{"formula": "Ni_6/c-TaN(100) (clean surface, distorted cubic substrate)", "case": "unreacted on the surface", "xc": "r²SCAN+rVV10", "remark": "this method missed its lab check; rests on an intact structure that is metastable against reacting with the surface; the slab's magnetism may be an artefact; the heaped form may be barely stable, or a saddle; a soft, vacancy-free slab, unlike the real crystal; the flat form isn't level", "energy of the heaped or upright form less the flat-lying form [eV]": 0.36}
{"formula": "gaseous TaCl4", "xc": "ωB97X-D3(BJ)", "electric dipole magnitude [D]": 0.01}
{"formula": "gaseous InMe(tBu)⁺", "case": "singlet, cation of: (tert-butyl)(methyl)indium", "xc": "ωB97X-D3(BJ)", "Hirshfeld charge on In [e]": 0.86, "Hirshfeld fragment charge of the CH3 ligand [e]": 0.00, "q_Hirshfeld(tBu) [e]": 0.14}
{"formula": "undoped tetragonal ZrO2 (P42/nmc) with charge-uncompensated vacancies on 3.12% of O sites", "case": "coherent with the polar phase's (111) plane at +2% biaxial strain, in its own energetically preferred orientation, Zr32O62 simulation cell", "xc": "DFT (LDA)", "remark": "not checked against measurements", "mean electronic dielectric constant": 6.16}
{"formula": "amorphous indium-gallium oxide (3:1 In:Ga)", "case": "O atom (neighbours In at 2.11 Å (which has 5 O), In at 2.11 Å (6 O), In at 2.22 Å (6 O)), defect-free quenched configuration #4, spectral broadening 1 eV, measured ZnO peak used as the energy calibration standard", "xc": "r²SCAN with half a core hole", "remark": "not checked against measurements; a learned potential made the glass", "cross section at the 1st of 2 maxima in the O K-edge NEXAFS spectrum [Mb]": 1.31, "σ_abs at O K-edge peak 2 of 2 [Mb]": 0.90}
{"formula": "gallium(III) arsenide (GaAs)", "case": "hydrogen in an interstitial position neighboring boron substituting for gallium, charge +1, atom: Ga with 1 H at 1.92 Å and 3 As at 2.39 to 2.40 Å, 1.9 Å from the defect", "xc": "PBEsol ΔSCF on r²SCAN geometries", "remark": "such values missed their lab check, which had only other elements; one k-point can split like atoms by about 0.3 eV", "Ga 2p core-level shift (CLS) referenced to the ideal bulk crystal [eV]": 0.66}
{"formula": "the reaction CO2* → CO* + O* on Mo(110) precovered with 10.7 O per nm²", "case": "1.12 nm² cell", "xc": "RPBE//rev-vdW-DF2", "remark": "the layer has a lower arrangement that the search missed; the reactant is unbound in this method, so this means little", "activation energy from the adsorbed reactant [eV]": 0.22}
{"formula": "amorphous HfO2 with 6.7 F atoms/nm²", "case": "surface Hf atom (bonded to F and 5 O, and to O of the adsorbate; 3.3 Å below the adsorbate-free surface's top heavy atom) beside reacted acetic acid (split into C2H3O2 (on Hf) and H (on O)), adsorbed at an areal density of 0.84/nm²", "xc": "HSE06 ΔSCF on r²SCAN+rVV10 geometries", "remark": "its lab check passed, but had no case like this; one small patch, and a learned potential made the glass; the surface is metastable, as it has a lower form; its calibration, in a metal, may not carry over; other products may be lower; less sure for a transition metal in a compound", "hafnium 4f7/2 ionisation energy referred to the adsorbate-free surface's vacuum level after calibration against a single measured line [eV]": 22.19}